DFT results

crystal & space group & system & method & ΔE$_f$ [eV] \\
\hline
Pd$_{12}$Ag$_3$Cu & P4/mmm & neutral vacancy on the Ag sublattice (site 2 of 2), 32-atom cell, from the pure elements & r²SCAN+D3(BJ)-ATM & 1.6 \\